Calculated properties

| formula | space group | functional | theoretical band gap [eV] |
|---|---|---|---|
| In$_{2}$ZrTiF$_{10}$ | C2/m, monoclinic | DFT-HSE06 | 2.48 |